According to r2SCAN, K2WO2(P2O7) (C2/c) has a field gradient Vzz (W) of 22.2 ×10²¹ V/m² and a field gradient's asymmetry (W) of 0.77. According to r2SCAN, Sc4Zn (I4/mmm, #139) has a field gradient Vzz (Zn) of -1.04 ×10²¹ V/m², a field gradient's asymmetry (Zn) of 0.00, a quadrupole coupling size (Zn) of 3.06 MHz and a highest NQR line (Zn) of 0.919 MHz. At the r2SCAN+rVV10 level, Bi3ScSe6 (P21/m, #11) shows a field gradient Vzz (Sc) of -0.57 ×10²¹ V/m², a field gradient's asymmetry (Sc) of 0.91, a quadrupole coupling size (Sc) of 3.02 MHz and a highest NQR line (Sc) of 0.588 MHz. According to r2SCAN, pseudo-hollandite TlCr5Se8 has a field gradient Vzz (Tl) of -7.85 ×10²¹ V/m² and a field gradient's asymmetry (Tl) of 0.41.